Q: What does DFT (r2SCAN) give for orthorhombic SrCrRhO4 (Pnma)?
A: The magnetization M is 0.00 μB per atom.

Q: What does DFT (r2SCAN) give for rhombohedral ScSbTe3 (R3m)?
A: The magnetization M is 0.00 μB per atom.

Q: What does DFT (PBEsol) give for Ca5Sm2Rh (Cmcm) (remark: 4f moments left out)?
A: The magnetization M is 0.00 μB per atom.

Task: estimate the hybrid DFT (HSE06) result for Lu2O3 (C2/c).
Answer: magnetization M 0.00 μB per atom

Task: estimate the HSE06+D3 result for trigonal SbSiTe3 (P-31c).
Answer: magnetization M 0.00 μB per atom

Task: estimate the DFT (r2SCAN) result for tetragonal MgCu5Cd4 (P4/m).
Answer: magnetization M 0.00 μB per atom

Task: estimate the hybrid DFT (HSE06) result for orthorhombic LuWB4 (Cmmm).
Answer: magnetization M 0.00 μB per atom

Task: estimate the DFT (r2SCAN) result for rhombohedral ThMn3NiP12 (R-3) (remark: the magnetic order is undecided).
Answer: magnetization M 0.06 μB per atom